Calculated properties

1. OZn, lithium substituting for zinc (Li_Zn): derived from HSE06, and from the study of a defect (r²SCAN, against HSE06's band edges, with one trapped carrier's self-interaction removed) distance of the dopant's acceptor level from the nearer band edge 0.36 eV
2. PbMgCl6 (space group P-31c), Li on Mg's site: derived from HSE06, and from the study of a defect (r²SCAN+rVV10, against HSE06's band edges, with one trapped carrier's self-interaction removed) distance of the dopant's acceptor level from the nearer band edge 1.41 eV
3. ClI2Sc (space group #12), magnesium substituting for scandium (Mg_Sc): derived from HSE06, and from the study of a defect (r²SCAN+rVV10, against HSE06's band edges, with one trapped carrier's self-interaction removed) distance of the dopant's acceptor level from the nearer band edge 0.74 eV
4. MgO8Zn7 (space group #8), lithium substituting for zinc (Li_Zn): derived from HSE06, and from the study of a defect (r²SCAN, against HSE06's band edges, with one trapped carrier's self-interaction removed) distance of the dopant's acceptor level from the nearer band edge 0.52 eV
5. Ge2HgO6Zn (space group #15), gallium substituting for germanium (Ga_Ge): derived from HSE06, and from the study of a defect (r²SCAN, against HSE06's band edges, with one trapped carrier's self-interaction removed) distance of the dopant's acceptor level from the nearer band edge 1.01 eV
6. Rb2Zn2O3 (space group P21/c), Li on Zn's site: derived from HSE06, and from the study of a defect (r²SCAN, against HSE06's band edges, with one trapped carrier's self-interaction removed) distance of the dopant's acceptor level from the nearer band edge 1.19 eV
7. Ba2H2MgO2 (space group #139), potassium substituting for barium (K_Ba): derived from HSE06, and from the study of a defect (r²SCAN, against HSE06's band edges) distance of the dopant's acceptor level from the nearer band edge 2.05 eV
8. Sc6Ge7Br14Cl18 (space group P1), Ga on Ge's site: derived from HSE06, and from the study of a defect (r²SCAN+rVV10, against HSE06's band edges) distance of the dopant's acceptor level from the nearer band edge 1.51 eV